First-principles data

At the r2SCANh level, orthorhombic PbBe15Se8S8 [Fmm2] shows a calculated electronic band gap Eg with SOC included of 1.88 eV, a mass density of 3.82 g/cm^3 and a decomposition energy (negative if stable) of 112 meV/atom.
According to HSE, monoclinic Sr11ZnV24O72 [Pm] has a calculated electronic band gap Eg with SOC included of 4.18 eV.
According to HSE, monoclinic La16Si23CO72 [Cm] has a calculated electronic band gap Eg with SOC included of 5.78 eV.
According to r2SCANh, Ba16TiSn7O32 [C2/m] has a calculated electronic band gap Eg with SOC included of 4.53 eV, a mass density of 6.58 g/cm^3 and a decomposition energy (negative if stable) of 3 meV/atom.
According to HSE, Ba2Ag2HfSe5 [C2/m] has a calculated electronic band gap Eg with SOC included of 0.92 eV.
According to r2SCANh, Mg14HgFeSi8O32 [P-1] has a calculated electronic band gap Eg with SOC included of 2.55 eV, a mass density of 3.77 g/cm^3 and a decomposition energy (negative if stable) of 44 meV/atom.
According to HSE, Mg32TaNb15O72 [P3] has a calculated electronic band gap Eg with SOC included of 5.27 eV.
At the B3LYP level, monoclinic Mg8Hg7GeO16 [C2/m] shows a calculated electronic band gap Eg with SOC included of 1.33 eV, a mass density of 7.26 g/cm^3 and a decomposition energy (negative if stable) of 174 meV/atom.
At the HSEsol level, tetragonal TlCu11Nb4Te16 [I-42m] shows a calculated electronic band gap Eg with SOC included of 1.05 eV, a mass density of 6.18 g/cm^3 and a decomposition energy (negative if stable) of 60 meV/atom.
According to HSE, rhombohedral BaSr7Al12O24Se2 [R3m] has a calculated electronic band gap Eg with SOC included of 3.94 eV, a mass density of 3.29 g/cm^3 and a decomposition energy (negative if stable) of 0 meV/atom.
At the r2SCANh level, rhombohedral Ga15BAs12P4 [R3m] shows a calculated electronic band gap Eg with SOC included of 1.70 eV, a mass density of 5.07 g/cm^3 and a decomposition energy (negative if stable) of 51 meV/atom.
At the HSEsol level, triclinic CaMg15Cd8Te8Se16 [P1] shows a calculated electronic band gap Eg with SOC included of 2.56 eV, a mass density of 4.30 g/cm^3 and a decomposition energy (negative if stable) of 75 meV/atom.
At the HSE level, monoclinic Al16BAs15S48 [Cm] shows a calculated electronic band gap Eg with SOC included of 1.91 eV.
At the r2SCANh level, rhombohedral Sc7In24SbS48 [R3] shows a calculated electronic band gap Eg with SOC included of 1.63 eV, a mass density of 4.46 g/cm^3 and a decomposition energy (negative if stable) of 46 meV/atom.
According to r2SCANh, tetragonal TiZn8Ge3Si4P16 [I-4] has a calculated electronic band gap Eg with SOC included of 1.72 eV, a mass density of 3.71 g/cm^3 and a decomposition energy (negative if stable) of 46 meV/atom.
According to r2SCANh, Ag8Hf4NbO4(PO4)7 [P1] has a calculated electronic band gap Eg with SOC included of 3.49 eV, a mass density of 5.28 g/cm^3 and a decomposition energy (negative if stable) of 54 meV/atom.